When PdH2S4O14 in #14 is calculated with r2SCAN+rVV10, the Pd-projected mean phonon frequency is 149 cm⁻¹, the H-projected mean phonon frequency is 1543 cm⁻¹, the S-projected mean phonon frequency is 661 cm⁻¹ and the O-projected mean phonon frequency is 519 cm⁻¹. When divanadium phosphide in #62 is calculated with DFT-r2SCAN, the V-projected mean phonon frequency is 240 cm⁻¹ and the P-projected mean phonon frequency is 354 cm⁻¹. We ran DFT-r2SCAN on CaRhO3 in #63 and found that its Ca-projected mean phonon frequency is 221 cm⁻¹, its Rh-projected mean phonon frequency is 253 cm⁻¹ and its O-projected mean phonon frequency is 435 cm⁻¹. When ordered ScSe0.2S0.8 in #166 is calculated with DFT-r2SCAN, the Sc-projected mean phonon frequency is 172 cm⁻¹, the Se-projected mean phonon frequency is 155 cm⁻¹ and the S-projected mean phonon frequency is 273 cm⁻¹.